According to LDA, the tin sulfide SnS2 (Fd-3m) (at 3 GPa) has a hole effective mass mh* harmonically averaged over directions of 0.752 m0.
According to SevenNet-l3i5 (machine-learned potential), the manganese rhodium phosphide MnRhP (P-62m) has a Voigt–Reuss–Hill shear modulus of 34.06 GPa, an E_Hill of 96.60 GPa, a C11 of 338.6 GPa, a C12 of 259.2 GPa, a C13 of 119.2 GPa and a C33 of 218.8 GPa.
According to PBEsol, YCu2AlGa intermetallic (I4mm) (at 20 GPa) has a lattice parameter a of 3.920 angstrom, a lattice constant c of 9.455 angstrom, a calculated density of 7.148 g cm⁻³, an average nearest-neighbor distance ⟨dNN⟩ of 2.435 angstrom, a d_min(Y–first shell) of 2.997 angstrom and a largest Y–ligand distance in the first coordination shell of 3.082 angstrom.
According to TPSS, Y3Tl intermetallic (Pm-3m) (-0.75% biaxial strain in the (111) plane) has a V/N of 28.0 A^3/atom.
At the SevenNet-l3i5 (machine-learned potential) level, C2SeSn4Te (P-6m2) (remark: doubtful: it relaxed to a cell whose proportions differ from the given one's by over 8%) shows a V/N of 21.2 A^3/atom.
At the PET-OMat-S+D3(BJ) (machine-learned potential) level, InGaWO6 (P-31c) shows a Voigt–Reuss–Hill shear modulus of 71.98 GPa, an E_Hill of 188.1 GPa, a C11 of 297.2 GPa, a C12 of 141.1 GPa, a C13 of 106.5 GPa and a C33 of 200.0 GPa.
At the PBEsol level, PtRhNiAl3 intermetallic (Cmmm) shows a V/N of 13.1 A^3/atom.
According to r2SCAN, Co2Pt3Ni2 intermetallic (I4mm) (remark: doubtful) has an average DOS within approximately ±0.2 eV of the Fermi level of 0.920 states/eV per atom.